β-trisilicon tetranitride, oxygen interstitial neighboring a magnesium atom occupying a silicon lattice site (O$_{i}$–Mg$_{Si}$), charge -2, atom: N with 1 O at 1.51 Å, 2 Si at 1.71 Å and 1 Mg at 2.02 Å, 1.5 Å from the defect
functional: r²SCAN ΔSCF
remark: such values missed their lab check
nitrogen 1s core-electron binding energy minus its value at the same site in the defect-free lattice: 0.07 eV
N 1s core-level binding energy shift relative to the average over N sites in the perfect crystal: 0.17 eV
initial-state component of the nitrogen 1s XPS chemical shift, referenced to the same crystallographic site in the defect-free host: 0.02 eV
final-state term of the N 1s CLS (referenced to the equivalent site in the defect-free bulk): 0.05 eV

α-quartz SiO$_2$(0001) with a geminal silanol density of 9.7 nm⁻², N atom (in C12H31N4W; bonded to C and W; N-C 1.43 Å, N-W 1.76 Å) of reacted W(NtBu)2(NMe2)2 (turned into C12H31N4W (with H from the slab, on O)), coverage 0.70 per nm²
functional: PBEsol ΔSCF on r²SCAN+rVV10 geometries
remark: not checked against measurements; other products may be lower
core-level N 1s binding-energy shift (relative to N bonded to C and W in gaseous W(NtBu)2(NMe2)2): -0.05 eV

Si(100)-(2×1) slab with one OH at the same end of every dimer in a row and one H at the opposite end, N atom (bonded to 3 Si of the surface) of reacted NF3 (split into N (on Si) and 3 × F (on Si)), coverage 0.85 per nm²
functional: r²SCAN ΔSCF on r²SCAN+rVV10 geometries
remark: not checked against measurements; other products may be lower
N 1s chemical shift referenced to the nitrogen atom bonded to 3 F in the free NF$_3$ molecule: -12.73 eV
N 1s CLS in the initial-state approximation, relative to N bonded to 3 F in an isolated NF$_3$ molecule: -8.40 eV
N 1s final-state shift (screening part only) vs. N bonded to 3 F in NF$_3$(g): -4.33 eV

disilicon dinitride oxide (#36), hydrogen interstitial neighboring a nitrogen-site vacancy (H$_{i}$–V$_{N}$), charge -2, atom: N with 3 Si at 1.68 to 1.93 Å, 2.5 Å from the defect
functional: PBEsol ΔSCF on r²SCAN geometries
remark: such values missed their lab check
N 1s core-level shift relative to the perfect crystal: -2.38 eV

bare α-Al2O3(0001), N atom (bonded to 2 C and W, and to Al of the surface; one of 2 alike) of intact adsorbed W(NtBu)2(NMe2)2, coverage 0.73 per nm²
functional: PBEsol ΔSCF on r²SCAN+rVV10 geometries
remark: not checked against measurements
core-level N 1s binding-energy shift (relative to N bonded to 2 C and W in gaseous W(NtBu)2(NMe2)2): 0.73 eV

Ru(0001) with one fcc-bound H atom per top-layer Ru atom, N atom (bonded to O, and to 3 Ru of the surface) of intact adsorbed NO, coverage 0.99 per nm²
functional: RPBE ΔSCF on r²SCAN+rVV10 geometries
remark: not checked against measurements; a bond of the surface opens
ΔBE(N 1s) vs. N bonded to 3 H in gas-phase NH$_3$, after adding the work function Φ of the adsorbate-free surface: -0.76 eV

a-InGaZnO$_4$ functionalized with OH at 6.9 groups/nm², N atom (in C2H7InNO; bonded to 2 C and In, and to Ga of the surface) of the adsorbed product of the step O-In(NMe2)2* + H2O → O-In(NMe2)(OH)* + HNMe2 (earlier: In(NMe2)3 monomer binds at O-H and loses NMe2 as HNMe2), coverage 0.86 per nm²
functional: HSE06 ΔSCF on r²SCAN+rVV10 geometries
remark: not checked against measurements; one small patch, and a learned potential made the glass; the surface is metastable, as it has a lower form; the product may have lower forms
core-level N 1s binding-energy shift (relative to N bonded to 2 C and In in gaseous In(NMe2)3): 0.63 eV

bare Cu(111), N atom (in C6H6N; bonded to H and C, and to 2 Cu of the surface) of the adsorbed product of the step aniline → NHPh* + H* (aniline dissociates at a bond to H), coverage 1.14 per nm²
functional: RPBE ΔSCF on r²SCAN+rVV10 geometries
remark: not checked against measurements; the product may have lower forms
core-level N 1s binding-energy shift (relative to N bonded to 2 H and C in gaseous aniline, after adding the adsorbate-free surface's work function): -2.71 eV

Si$_3$N$_4$/GaN (polar faces), N atom (bonded to 1 H at 1.02 Å and 2 Si at 1.74 to 1.75 Å; 2.1 Å from the defect's centre; 2.0 Å into the amorphous Si3N4 from the interface at the Ga face (0001) of GaN) at an N vacancy (charge +1; 3.7 Å into the amorphous Si3N4 from the interface at the Ga face (0001) of GaN) in a stack
functional: r²SCAN ΔSCF on HSE06 geometries
remark: atoms' shifts narrowly missed their lab check; one small model of the interface; includes a wider rearrangement of the stack
XPS binding-energy shift of N 1s from the same atom's defect-free value: -0.60 eV

wurtzite AlN (P63mc), Ru on Al's site, charge +1, atom: N with 3 Al at 1.91 to 1.92 Å and 1 Ru at 1.95 Å, 1.9 Å from the defect
functional: PBEsol ΔSCF on r²SCAN geometries
remark: such values missed their lab check
N 1s core-level shift relative to the perfect crystal: 1.00 eV

bare Rh(111), N atom (bonded to 2 C and Si, and to Rh of the surface; one of 2 alike) of intact adsorbed SiH(NMe2)3, coverage 1.01 per nm²
functional: RPBE ΔSCF on r²SCAN+rVV10 geometries
remark: not checked against measurements; partly dissociated, with a bond stretched by over 18%; at best metastable, as a reacted form is lower
ΔBE(N 1s) vs. N bonded to 2 C and Si in SiH(NMe2)3(g) (adsorbate-free surface work function added): -0.47 eV

Si$_2$N$_2$O-covered Si(001), N atom (bonded to 3 Si at 1.73 to 1.78 Å; 0.4 Å into the Si from the interface) in a stack
functional: r²SCAN ΔSCF on HSE06 geometries
remark: atoms' shifts narrowly missed their lab check; one small model of the interface; includes this model's interface dipole
E$_B$ − ⟨E$_B$⟩ for N 1s (average taken inside the amorphous Si$_2$N$_2$O): -0.54 eV

wurtzite gallium(III) nitride (#186), fluorine interstitial neighboring a fluorine interstitial (F$_{i}$–F$_{i}$), charge -2, atom: N with 4 Ga at 1.87 to 2.05 Å, 2.5 Å from the defect
functional: r²SCAN ΔSCF
remark: such values missed their lab check
N 1s core-level shift relative to the perfect crystal: -2.32 eV
initial-state contribution to the N 1s core-level shift relative to the perfect crystal: -2.40 eV
final-state term of the N 1s CLS (referenced to the defect-free bulk): 0.08 eV

pristine (001) facet of C54-type TiSi$_2$, N atom (in C8H24N4Ta; bonded to 2 C and Ta, and to Ti of the surface; one of 2 alike) of reacted Ta(NMe2)5 (split into C8H24N4Ta (on Si and Ti) and C2H6N (on Ti)), coverage 0.64 per nm²
functional: RPBE ΔSCF on r²SCAN+rVV10 geometries
remark: not checked against measurements; the thin slab distorts; the surface is metastable, as it has a lower form; other products may be lower
N 1s core-level shift with respect to the mean of the nonequivalent N sites bound to 2 C and Ta in gaseous PDMAT after adding the adsorbate-free surface's work function: -0.88 eV

Mo(110), with half a layer of O in threefold hollows (2×1), N atom (in C6H18N3Ti; bonded to 2 C and Ti, and to Mo of the surface) of the adsorbed product of the step Ti(NMe2)4 → Ti(NMe2)3* + NMe2*, coverage 0.89 per nm²
functional: RPBE ΔSCF on r²SCAN+rVV10 geometries
remark: not checked against measurements; the product may have lower forms
N 1s binding energy shift with respect to N bound to 2 C and one Ti in gas-phase TDMAT (work function of the adsorbate-free surface added): 0.33 eV

Si3N4 on the polar faces of Al0.25Ga0.75N, N atom (bonded to 3 Ga at 1.88 Å; 5.6 Å from the defect's centre; 0.8 Å into the Al0.25Ga0.75N from the interface at the N face (000-1) of Al0.25Ga0.75N) at an N vacancy (charge -1; 2.3 Å into the amorphous Si3N4 from the interface at the N face (000-1) of Al0.25Ga0.75N) in a stack
functional: PBEsol ΔSCF on HSE06 geometries
remark: atoms' shifts narrowly missed their lab check; one small model of the interface; includes a wider rearrangement of the stack; a bond of the stack has broken
N 1s XPS chemical shift relative to the average binding energy inside defect-free Al$_{0.25}$Ga$_{0.75}$N: -0.84 eV
initial-state contribution to the N 1s core-level shift relative to the mean line position inside defect-free Al$_{0.25}$Ga$_{0.75}$N: -0.72 eV
total N 1s BE shift minus its initial-state part (ref. mean line inside defect-free Al$_{0.25}$Ga$_{0.75}$N): -0.12 eV

fully strained Al$_{0.25}$Ga$_{0.75}$N on (0001) GaN, N atom (bonded to 3 Ga at 1.99 Å and 2 Al at 2.02 to 2.29 Å; 5.0 Å from the defect's centre; 4.0 Å into the Al0.25Ga0.75N from the interface at the N face (000-1) of GaN) at an N vacancy (charge +3; 0.9 Å into the GaN from the interface at the N face (000-1) of GaN) in a stack
functional: r²SCAN ΔSCF on HSE06 geometries
remark: atoms' shifts narrowly missed their lab check; one small model of the interface; the alloy is an ordered stand-in; includes this model's interface dipole
N 1s XPS chemical shift relative to the average binding energy inside defect-free GaN: 1.15 eV

clean TiN(100) surface, N atom (bonded to C and N, and to Ti of the surface) of intact adsorbed 1,2,4-triazole, coverage 0.86 per nm²
functional: r²SCAN ΔSCF on r²SCAN+rVV10 geometries
remark: not checked against measurements
core-level N 1s binding-energy shift (relative to N bonded to C and N in gaseous triazole, after adding the adsorbate-free surface's work function): -2.65 eV
initial-state part of the N 1s shift (relative to N bonded to C and N in gaseous triazole, after adding the adsorbate-free surface's work function): 0.88 eV
final-state (screening) part of the N 1s shift (relative to N bonded to C and N in gaseous triazole, after adding the adsorbate-free surface's work function): -3.53 eV

wurtzite zinc(II) oxide, interstitial zinc neighboring a nitrogen atom occupying an oxygen lattice site (Zn$_{i}$–N$_{O}$), charge +1, atom: N with 5 Zn at 1.94 to 2.03 Å, part of the defect
functional: HSE06 ΔSCF on r²SCAN geometries
remark: such values missed their lab check
N 1s binding energy minus that of nitrogen substituting for oxygen in charge state -1: 1.94 eV

clean NiAl(110) surface, N atom (bonded to 2 C and Hf; one of 2 alike) of intact adsorbed Hf(NMe2)4, coverage 1.08 per nm²
functional: RPBE ΔSCF on r²SCAN+rVV10 geometries
remark: not checked against measurements; the hole is probably overscreened in this small cell
N 1s core-level shift relative to N bonded to 2 C and Hf in gas-phase Hf(NMe2)4 (adsorbate-free surface's work function added): -0.14 eV

Ir(111)-(2×2)-O (θ = 1/4, fcc sites), N atom (bonded to 2 C and Hf; one of 2 alike) of intact adsorbed Hf(NMe2)4, coverage 0.98 per nm²
functional: RPBE ΔSCF on r²SCAN+rVV10 geometries
remark: not checked against measurements
N 1s core-level shift relative to N bonded to 2 C and Hf in gas-phase Hf(NMe2)4 (adsorbate-free surface's work function added): 0.04 eV

bare NiSi(010), in the setting Pnma, whose b is the shortest axis, N atom (bonded to N, and to Si and Ni of the surface) of intact adsorbed N2O, coverage 0.89 per nm²
functional: r²SCAN ΔSCF on r²SCAN+rVV10 geometries
remark: not checked against measurements; the thin slab distorts; the surface is metastable, as it has a lower form; at best metastable, as a reacted form is lower; a bond of the surface opens
ΔE$_B$(N 1s) vs. N bonded to N in N$_2$O(g), Φ of the adsorbate-free surface added: -6.07 eV
initial-state (IS) contribution to the N 1s core-electron binding energy (CEBE) shift from N bound to another N atom in gaseous N$_2$O, corrected by adding the adsorbate-free substrate's work function: -0.42 eV
core-hole screening component of the N 1s XPS shift relative to N-bonded N in gaseous N$_2$O after adding the work function of the surface without the adsorbate: -5.65 eV

hydroxylated m-HfO$_2$($\bar{1}$11) with terminal and bridging OH coverages of 2.3 and 2.3 nm⁻², N atom (in C9H24HfN3O3; bonded to 2 C and Hf) of the adsorbed product of the step O-Hf(NEtMe)3* + O3 → O-Hf(NEtMe)2(NMeCHMe-OOOH)* (earlier: Hf(NEtMe)4 binds at O-H and loses NEtMe as HNEtMe), coverage 0.76 per nm²
functional: PBEsol ΔSCF on r²SCAN+rVV10 geometries
remark: not checked against measurements; the product may have lower forms
N 1s binding energy shift vs. N bound to 2 C and Hf in gaseous TEMAH: -0.10 eV

bare CoSi2(111), ending in a Si-Co-Si trilayer, N atom (in C8H24N4Ta; bonded to 2 C and Ta, and to Si of the surface) of reacted Ta(NMe2)5 (split into C8H24N4Ta (on Co and Si) and C2H6N (on Si)), coverage 0.91 per nm²
functional: r²SCAN ΔSCF on r²SCAN+rVV10 geometries
remark: not checked against measurements; other products may be lower
N 1s core-level shift with respect to the mean of the nonequivalent N sites bound to 2 C and Ta in gaseous PDMAT after adding the adsorbate-free surface's work function: 1.20 eV
initial-state part of the N 1s shift (relative to N bonded to 2 C and Ta in gaseous Ta(NMe2)5, the mean over its unlike such atoms, after adding the adsorbate-free surface's work function): 3.12 eV
final-state (screening) part of the N 1s shift (relative to N bonded to 2 C and Ta in gaseous Ta(NMe2)5, the mean over its unlike such atoms, after adding the adsorbate-free surface's work function): -1.92 eV